Simulation summary

RbTlCuAuI4 [C2]; HSE06+BSE; binding energy of the lowest direct exciton: 1.273 eV; energy of the lowest bright exciton: 2.617 eV
B3 BeS; HSE06+BSE; binding energy of the lowest direct exciton: 0.369 eV; energy of the lowest bright exciton: 6.369 eV; refractive index at 589 nm with excitons: 2.497
Rb4HCl2Br [P2/m], under uniaxial strain of +1% in the [100] direction, other dimensions fixed; G0W0+BSE; binding energy of the lowest direct exciton: 1.411 eV; energy of the lowest bright exciton: 5.109 eV; refractive index at 589 nm with excitons: 1.622
HgB2C8N8 [P-3m1], (0001) biaxial strain, ε = +3%; HSE06+BSE; binding energy of the lowest direct exciton: 2.182 eV; energy of the lowest bright exciton: 5.495 eV; refractive index at 589 nm with excitons: 1.621
ScGe2TaO8 [I-4m2]; HSE06+BSE; binding energy of the lowest direct exciton: 0.710 eV; energy of the lowest bright exciton: 5.105 eV; refractive index at 589 nm with excitons: 2.181
ferruccite (NaBF4) [Cmcm], at 3 GPa; HSE06+BSE; binding energy of the lowest direct exciton: 2.244 eV; energy of the lowest bright exciton: 8.991 eV; refractive index at 589 nm with excitons: 1.374 [experiment: NaBF4 (orthorhombic, Cmcm) at ambient pressure: refractive index = 1.3012 (at 589 nm, middle principal value)]
coesite (SiO2) [C2/c], (100) biaxial strain, ε = +2.4%; HSE06+BSE; binding energy of the lowest direct exciton: 0.987 eV; refractive index at 589 nm with excitons: 1.634 [experiment: unstrained SiO2 (coesite, C2/c): refractive index = 1.6 (at 589 nm); unstrained SiO2 (α-quartz, P3121): exciton binding energy = 0.6 eV (single crystal, approximate, absorption edge minus first exciton peak)]
MgZnTl2F6 [Fm-3m]; HSE06+BSE; binding energy of the lowest direct exciton: 0.494 eV; refractive index at 589 nm with excitons: 1.986